First-principles data

crystal; space group; theory; result
Ga4SnO7; Pmn21; r²SCAN; "principal component of the electric field gradient at the tin site -19.8 ×10²¹ V/m²; EFG asymmetry (Sn) 0.03"
Hf4Fe3Cu; P4/mmm, #123; r²SCAN; "reflectance at a wavelength of 450 nm 46 %; reflectance at a wavelength of 550 nm 47 %; reflectance at a wavelength of 633 nm 47 %; reflectance at a wavelength of 650 nm 47 %"
Ca3MoO6; P21/c; r²SCAN shifted to the HSE06 gap; "refractive index n (λ → ∞) 2.13; electronic contribution to the dielectric constant 4.53; 589 nm refractive index 2.21; long-wavelength refractive-index anisotropy 0.036; birefringence Δn at 589 nm 0.044; Abbe no. 17"
BaSrPtAu; P3m1, #156; r²SCAN; "dip position in the reflection spectrum 460 nm; reflectivity at the dip wavelength 24 %"
Ca6MgAg; I4/mmm, #139; r²SCAN; "interband part of Im ε(ω) at a photon energy of 0.5 eV 43; interband part of Im ε(ω) at a photon energy of 0.75 eV 22; interband part of Im ε(ω) at a photon energy of 1 eV 14; interband part of Im ε(ω) at a photon energy of 1.25 eV 14; interband part of Im ε(ω) at a photon energy of 1.5 eV 6.9; interband part of Im ε(ω) at a photon energy of 2 eV 3.5"
Sc2AuGa; P4/mmm, #123; r²SCAN; electronic density of states N(EF) with SO coupling 0.66 per eV per atom
Sr3PdCu; P2_1/m, #11; r²SCAN; "interband part of Im ε(ω) at a photon energy of 3 eV 5.6; interband part of Im ε(ω) at a photon energy of 5 eV 2.6"
Y5Se5S2; C2/m; r²SCAN+rVV10; "stiffness coefficient c44 26.3 GPa; stiffness coefficient c55 35.4 GPa; stiffness coefficient c66 55.6 GPa; stiffness coefficient c15 -6.0 GPa; stiffness coefficient c25 -1.5 GPa; stiffness coefficient c35 -3.3 GPa"